First-principles data

Formula & Symmetry & Case & Method & Density of states N(E) averaged over approximately EF ± 0.4 eV [states/eV per atom] \\
\hline
rhombohedral SnRe3S4Te4 & No. 160 & neutral Sn on the Te site (next to 2 Re and 1 Sn), calculated in a cell of 24 atoms & DFT (PBEsol) & 0.414 \\
cubic BiCu4Mg & No. 216 & substitutional Sn impurity at the Bi site, 12.5% Sn doping & DFT (PBEsol) & 0.292 \\